Q: What does r2SCAN give for LiScSe2 (I41/amd) (no spin)?
A: The shear modulus G is 39.4 GPa and the elastic modulus (E) is 95.3 GPa.

Q: What does the Boltzmann equation for a metal (r2SCAN, scaled by Ziman's formula, with PBEsol's spin-orbit correction) give for La3Th2As5 (I4/mmm) (spin-orbit: if heavy)?
A: The phonon contribution to the resistivity at 77 K from Ziman's formula with the r2SCAN functional and any spin-orbit coupling (SOC) correction is 3.93 micro-ohm cm.

Task: estimate the r2SCAN+rVV10 result for CsKIn2Sb8 (P2) (temperature: 300).
Answer: highest principal lattice thermal conductivity (LTC) at 300 K from an r2SCAN phonon BTE calculation 0.81 W/(m·K), isotopically pure average lattice thermal conductivity at 300 K (r2SCAN, BTE) 0.50 W/(m·K), 4ph scattering rate Γ_4ph normalised by the total rate for heat-carrying modes at 300 K (BTE with r2SCAN force constants) 22.0 %, phonon mean free path at 50% cumulative lattice thermal conductivity at 300 K (BTE, r2SCAN) 22.1 nm, lattice thermal conductivity along the a axis at 300 K from the Boltzmann transport equation with r2SCAN 0.81 W/(m·K) and κL along b at 300 K (r2SCAN, phonon BTE) 0.47 W/(m·K)

Q: What does Boltzmann equation in the hybrid HSE06 give for thiospinel MnSc2S4 (temperature: 300) (remark: without scattering by spins)?
A: The κl,avg (HSE06, T = 300 K) is 9.6 W/(m·K), the lowest principal lattice thermal conductivity (LTC) at 300 K from an HSE06 phonon BTE calculation is 9.59 W/(m·K) and the HSE06 Boltzmann-transport lattice thermal conductivity anisotropy (highest/lowest direction) at 300 K is 1.00.

Task: estimate the r2SCAN+rVV10 with the gap of HSE06, with independent particles result for Rb2Mg3Te4 (Ibam).
Answer: k (film, λ = 248 nm) 1.56 and real part of the film's complex refractive index at 248 nm 3.29

Q: What does r2SCAN give for CaNiGa3 (Pm-3m)?
A: The density ρ is 5.39 g cm⁻³, the energy relative to competing phases is 207 meV atom⁻¹, the cohesive energy is 3.38 eV/atom and the density of states at the Fermi level is 0.28 per eV per atom.

Q: What does r2SCAN+D4 give for AlSiS(0001) surface (R-3m)?
A: The VBM depth below vacuum is 4.8 eV.

Q: What does r2SCAN give for Sc2Mg12N3 (R-3m)?
A: The density ρ is 2.23 g cm⁻³, the energy relative to competing phases is 23 meV atom⁻¹, the cohesive energy is 3.15 eV/atom and the density of states at the Fermi level is 0.24 per eV per atom.

Task: estimate the r2SCAN result for MgTiTaN3 (P63mc).
Answer: density ρ 8.18 g cm⁻³, energy relative to competing phases 11 meV atom⁻¹, cohesive energy 6.33 eV/atom and density of states at the Fermi level 0.05 per eV per atom

Q: What does r2SCAN give for TlBa2NbO6(103) surface (I4/m)?
A: The surface formation energy is 1.0 J m-2.

Task: estimate the PBEsol, from the optical spectrum result for In8GeO8 (Fm-3m) (wavelength: 633, thickness: 10).
Answer: Drude plasma energy ħω_p 2.56 eV

Q: What does r2SCAN+rVV10 give for Na2MgSiS4(110) surface (I-42m)?
A: The surface formation energy is 0.3 J m-2.